Calculated properties

CH3O3PSn (P21/c), (010) surface, ending in H over H and C, from the bulk band edges by HSE06 hybrid DFT => electron affinity 1.3 eV
zircon-type scandium(III) phosphate, aluminum dopant on a scandium site by r2SCAN with HSE06 band edges (remark: further charges may be stable) => number of unpaired electrons in the +1 charge state 1, number of unpaired electrons in the 0 charge state 0.00
orthorhombic osmium ditelluride (OsTe₂) (Pnnm) by r2SCAN with HSE06 band edges => Fermi-level limit for hole doping measured upward from the top of the valence band -0.66 eV, n-type Fermi-level limit below the conduction band edge -0.26 eV
monoclinic tellurium pentoxide (Te₂O₅) (P2₁), (001) surface, outermost layer O, subsurface Te by r2SCAN meta-GGA => energy of occupied surface states above the valence band maximum 0.22 eV, half the trace of the surface stress tensor (tensile positive) 0.1 N/m
2H-silver nickel oxide (0001) (P6₃/mmc), outermost layer a half-occupied layer of Ag, subsurface O by r2SCAN meta-GGA => E_surf 1.6 J/m²
triclinic AgCoF₆ (12-1) (P-1), outermost layer 0.5 F (out of AgCoF₂), subsurface 0.5 F (out of 2 F), 0.5 F (out of 2 F), a half-occupied layer of AgCoF₂, 1.5 F (out of 2 F), 1.5 F (out of 2 F), AgCoF₁.₅ (out of AgCoF₂) and 2 F, from the bulk band edges by r2SCAN+U+rVV10 => VBM depth below vacuum 9.6 eV
monoclinic Ba₄InIr₃O₁₂ (20-1) (C2/m), outermost layer a half-occupied layer of In, subsurface Ba by r2SCAN meta-GGA => half the trace of the surface stress tensor (tensile positive) 0.1 N/m
rhombohedral MgPdF₆ (01-12) (R-3), outermost layer F, subsurface 2 F by r2SCAN meta-GGA => energy of occupied surface states above the valence band maximum 0.26 eV, half the trace of the surface stress tensor (tensile positive) 0.4 N/m
tetragonal AgZn₂AlSe₄ (I-42m), lithium dopant on a zinc site by r2SCAN with HSE06 band edges (remark: further charges may be stable) => number of unpaired electrons in the 0 charge state 1, number of unpaired electrons in the -1 charge state 0.00
monoclinic Co₂Pt (001) (C2/m), outermost layer Co, subsurface Pt and, on the other side, outermost layer Pt, subsurface Co by r2SCAN meta-GGA => mean specific surface energy 2.16 J/m², directionally averaged mean tensile surface stress f 2.0 N/m
tetragonal PtCu₄ (101) (I4/m), outermost layer Cu, subsurface Cu and Pt by r2SCAN meta-GGA => half the trace of the surface stress tensor (tensile positive) 1.0 N/m
orthorhombic La₂HfVN₅ (100) (Cmc2₁), outermost layer La₂HfVN₅, subsurface La₂HfVN₅, from the bulk band edges by r2SCAN meta-GGA => electron affinity 2.3 eV
half-Heusler DyNiBi, self-trapped hole (STH) by r2SCAN meta-GGA (remark: no self-trapped carrier was found) => self-trapping energy EST 0.00 eV
mullite-type Bi₂Al₄O₉, neutral bismuth monovacancy, Bi-rich by r2SCAN meta-GGA => defect formation energy without geometry optimisation 8.75 eV, Δμ_tot 1 μ_B
rhombohedral Ba₂MnB₆O₁₂ (01-15) (R-3), outermost layer O, subsurface O, O and B by r2SCAN+U => local moment on the manganese atoms nearest the surface 4.10 μ_B
rocksalt magnesium monoxide, pair made of an aluminum dopant on a magnesium site and a nitrogen dopant on an oxygen site by HSE06 hybrid DFT (remark: shallow levels aren't counted) => lower limit of the stable charge-state range 0 e
monoclinic GeSb₄S₇ (P2₁/m), nickel dopant on a germanium site by HSE06 hybrid DFT => acceptor level (0/−) above Ev 1.17 eV, acceptor level (0/−) below Ec 0.46 eV
rhombohedral K₈At₅Br₃ (R-3m), bromine antisite on the astatine site, Wyckoff position 3b at (0, 0, 0.5), most favourable chemical potential limit for the defect by r2SCAN+rVV10 with HSE06 band edges => E_form (EF at midgap) -0.09 eV
orthorhombic neptunium (001), outermost layer Np, subsurface Np and Np by r2SCAN meta-GGA => perpendicular relaxation of the outermost neptunium atoms away from the slab's central plane -0.44 Å
cubic La₃InB (110) (Pm-3m), outermost layer a half-occupied layer of La, subsurface LaInB by r2SCAN meta-GGA => perpendicular relaxation of the outermost lanthanum atoms away from the slab's central plane -0.56 Å
Pb2PdBr6 (P21/c), (001) surface, ending in Br over Br and Pb, from the bulk band edges by HSE06 hybrid DFT => VBM depth below vacuum 6.8 eV
cubic trisodium trithioarsenite (Na₃AsS₃) (P2₁3), fluorine dopant on a sulfur site by r2SCAN with HSE06 band edges => number of unpaired electrons in the +1 charge state 0.00, number of unpaired electrons in the 0 charge state 1, number of unpaired electrons in the -1 charge state 0.00
cubic boron nitride, pair made of a carbon dopant on a boron site and a carbon dopant on a boron site by r2SCAN meta-GGA (remark: some electrons of C_B–C_B(-4) may be the host's own; C_B–C_B(-4) may not be converged) => metastable transition level (3−/4−) above Ev 4.53 eV
chalcopyrite GaAlAs2 (I-42d), (102) surface, ending in GaAlAs2 over GaAlAs2, from the bulk band edges by r2SCAN meta-GGA => VBM depth below vacuum 5.4 eV